zinc gallate (ZnGa2O4) (space group Fd-3m, No. 227), temperature: 300; Boltzmann equation in PET-MAD, on a structure that the potential relaxed and DFT didn't; average phonon thermal conductivity at 300 K from Boltzmann transport with an ML potential: 21.06 W/(m K); highest principal lattice thermal conductivity at 300 K from the Peierls–Boltzmann equation with a machine-learned force field: 21.06 W/(m K); lattice contribution to the thermal conductivity at 300 K, minimized over direction (Boltzmann equation, ML interatomic potential): 21.06 W/(m K); κL,max/κL,min at 300 K (MLIP, BTE): 1.00; κL,avg (300 K, isotopically pure, BTE, MLIP): 21.51 W/(m K); mode-averaged relative phonon linewidth ⟨Γ/ω⟩ (MLFF + BTE, 300 K): 1.60 %; vs measured: thermal conductivity = 22.1 W/(m K) (spinel, single crystal, 298 K)